Within harmonic transition-state theory on rev-vdW-DF2, the reaction Rh(MeCp)* + O* → Rh* + cyclo[C(CH3)(O)CHCHCHCH]* on Rh(211) (remark: this method missed its lab check on barriers; an adsorbate's ring lies on the surface, and has nearly left its metal; the saddle is only one stage's, and another may be higher; a much lower path may exist; DFT didn't follow the whole path) is found to have a 200 °C forward rate constant per site at unit coverages, log10(k/s⁻¹) of -9.9, a 300 °C forward rate constant per site at unit coverages, log10(k/s⁻¹) of -5.9 and a 400 °C forward rate constant per site at unit coverages, log10(k/s⁻¹) of -3.1. the reaction Cu(dmap)2* → Cu(CH3N(CH3)CH2C(CH3)O)(dmap)* + H* on Al/Cu-terminated θ-CuAl2(101) (dmap: 1-dimethylamino-2-propoxide) was studied in harmonic transition-state theory on optB88-vdW//rev-vdW-DF2 (remark: the same calculation in rev-vdW-DF2 missed its lab check on barriers; a bond is so stretched that an adsorbate may be little more than its pieces; the barrier may be far too high, as the path may not begin at the reactant's lowest pose; it probably has a faster way to split), where its log10 k_fwd (s⁻¹) at 200 °C equals -1.5, its log10 k_fwd (s⁻¹) at 300 °C equals 1.1, its log10 k_fwd (s⁻¹) at 400 °C equals 3.0 and its base-10 logarithm of the per-site reverse rate constant in s⁻¹ at 300 °C and unit coverages equals 6.8.